At the RPBE on rescaled r2SCAN geometries level, the Ag-O pair (Ag on Mo's site and interstitial O) in Mo (space group Im-3m) (108-site supercell, 2.61 Å apart, sharing 2 host neighbours, O beside 5 Mo) (remark: not checked against measurements; the interaction reaches far, so further shells and periodic images may matter) shows an E_bind (> 0 attractive, < 0 repulsive) of 0.602 eV.